{"compound": "ZrMgBaSe4", "space_group": "P4/nbm", "system": "+2.4% equibiaxial strain in (001)", "method": "r²SCAN", "strain perpendicular to the (001) plane [%]": -0.742}
{"compound": "GaNiPd", "space_group": "P4/nmm", "method": "r²SCAN", "ρ_ph(300 K) in the ab plane [μΩ-cm]": 9.919, "phonon-limited resistivity along the c axis at 300 K [μΩ-cm]": 10.94, "e-ph coupling constant": 0.246, "electron MFP at 300 K [nm]": 10.05}
{"compound": "La2Ca3", "space_group": "R-3m", "system": "P = 6 GPa", "method": "HSE", "D(E) averaged from about 0.2 eV below to about 0.2 eV above E_F [states/eV per atom]": 0.868}
{"compound": "Ba4SrO5", "space_group": "I4/m", "method": "r2SCAN+D4", "remark": "doubtful", "effective mass of electrons [m0]": 0.52}
{"compound": "Bi2Ca4O", "space_group": "I4/mmm", "method": "PET-OMat-S+D3(BJ) (machine-learned potential)", "volume per atom [Å³/atom]": 26}
{"compound": "Y3Zn2In", "space_group": "P4/mmm", "method": "r²SCAN", "volume per atom [Å³/atom]": 24}
{"compound": "Ti4Ni4In2BiSb", "space_group": "I-4", "system": "-1.5% biaxial strain in the (001) plane, other dimensions held", "method": "HSE", "calculated smallest valence-to-conduction band gap at the same k-point [eV]": 0.570, "energy difference ΔE with respect to the unstrained lattice [meV atom⁻¹]": 8.026, "average in-plane stress (tensile positive) [GPa]": -5.152}
{"compound": "Zn5CdS4Se2", "space_group": "P3m1", "system": "strained +2.25% in shear between [11-20] and [1-100]", "method": "HSE", "lowest zone-center optical phonon frequency (negative if imaginary) [cm^-1]": 30.74}
{"compound": "Li2AuBr", "space_group": "Fm-3m", "method": "PET-MAD-S 1.6 (machine-learned potential)", "volume per atom [Å³/atom]": 20}
{"compound": "MnMgP", "space_group": "P4/nmm", "method": "r²SCAN", "formation energy [eV per atom]": -0.6}
{"compound": "Ba3Sb2S4Te2", "space_group": "R-3m", "method": "r2SCAN+rVV10", "effective mass of electrons [m0]": 0.23}
{"compound": "RuLaRa2O6", "space_group": "Fm-3m", "method": "HSE", "remark": "not the ground state; without LO-TO splitting", "ω_max(Γ) [cm^-1]": 759}
{"compound": "HfNi4Pt", "space_group": "F-43m", "method": "r²SCAN", "remark": "without LO-TO splitting", "ω_max(Γ) [cm^-1]": 387}
{"compound": "Ga4HgP4Se", "space_group": "R3m", "method": "HSE", "calculated smallest valence-to-conduction band gap at the same k-point [eV]": 1.656}
{"compound": "PdYBa2O6", "space_group": "Fm-3m", "method": "GGA-PBEsol", "remark": "without LO-TO splitting", "ω_max(Γ) [cm^-1]": 720}
{"compound": "Ag2CaBaAs2", "space_group": "P-3m1", "system": "+2% equibiaxial strain in (11-20)", "method": "BEEF-vdW", "volume per atom [Å³/atom]": 27}
{"compound": "Au3Cu", "space_group": "Pm-3m", "method": "GGA-PBEsol", "lowest zone-center optical phonon frequency (negative if imaginary) [cm^-1]": 87.07}
{"compound": "MgAs2", "space_group": "P2_1/m", "method": "AM05", "volume per atom [Å³/atom]": 20}
{"compound": "GaAl2Zn6V3", "space_group": "C2/m", "method": "LDA", "D(E) averaged from about 0.4 eV below to about 0.4 eV above E_F [states/eV per atom]": 0.393}
{"compound": "ZnCuYLa", "space_group": "P4mm", "method": "r²SCAN", "D(E) averaged from about 0.2 eV below to about 0.2 eV above E_F [states/eV per atom]": 0.887, "⟨v_F⟩ [10⁵ m/s]": 3.364, "isotropically averaged Drude plasma energy [eV]": 4.144, "Drude ħω_p (ab-plane component) [eV]": 4.353, "Drude plasma frequency for light polarized along c [eV]": 3.691, "product of resistivity and electron mean free path, averaged over directions [10⁻¹⁶ Ω m²]": 13.38}
{"compound": "Pt5CdAs", "space_group": "P4/mmm", "method": "GGA-PBEsol", "D(E) averaged from about 0.2 eV below to about 0.2 eV above E_F [states/eV per atom]": 0.456}
{"compound": "TiZrPb2O6", "space_group": "Cm", "method": "HSE", "remark": "without LO-TO splitting", "ω_max(Γ) [cm^-1]": 728}
{"compound": "VS2", "space_group": "R-3m", "system": "-0.8% equibiaxial strain in (0001)", "method": "HSE06+D3(BJ)", "calculated band-gap energy [eV]": 0.0}
{"compound": "W5Ag", "space_group": "Cmmm", "method": "TPSS", "D(E) averaged from about 0.2 eV below to about 0.2 eV above E_F [states/eV per atom]": 0.880}